First-principles data

r²SCAN-D4/SMD//B3LYP-D4 predicts that ethylenediamine-assisted hydrolysis of the Si–N bond in the silicon nitride cluster model Si(NH2)3-N(SiH3)2 in aqueous solution (explicit solvation by 3 further H2O, 1 mol dm⁻³ etchant, by an associative mechanism) (remark: this method missed its lab check) has a Gibbs energy of the reactant complex relative to the separated reactants (25 °C) of 14.5 kJ/mol, a Gibbs energy of the first transition state relative to the separated reactants (Si-O forms and H transfer, 25 °C) of 51.5 kJ/mol, a Gibbs energy of the first intermediate relative to the separated reactants (adduct, 25 °C) of 46.9 kJ/mol, a Gibbs energy of the second transition state relative to the separated reactants (H transfer, 25 °C) of 50.4 kJ/mol, a Gibbs energy of the second intermediate relative to the separated reactants (adduct, 25 °C) of 0.2 kJ/mol and a Gibbs energy of the third transition state relative to the separated reactants (Si-N breaks, 25 °C) of 59.3 kJ/mol.
ωB97M-V/SMD//B3LYP-D4 gives the aqueous cleavage of the Si-N bond of Si(NHSiH3)F2-NHSiH3 (a cluster model of silicon nitride) by H3PO4 (3 further explicit waters, etchant at 1 mol/L, associative path) (remark: this method missed its lab check) a Gibbs energy of the reactant complex relative to the separated reactants (25 °C) of 29.0 kJ/mol, a Gibbs energy of the first transition state relative to the separated reactants (Si-O forms, 25 °C) of 33.3 kJ/mol, a Gibbs energy of the first intermediate relative to the separated reactants (adduct, 25 °C) of 31.6 kJ/mol, a Gibbs energy of the second transition state relative to the separated reactants (2 H transfers, 25 °C) of 35.4 kJ/mol, a Gibbs energy of the second intermediate relative to the separated reactants (adduct, 25 °C) of -2.7 kJ/mol and a Gibbs energy of the third transition state relative to the separated reactants (Si-N breaks, 25 °C) of 12.2 kJ/mol.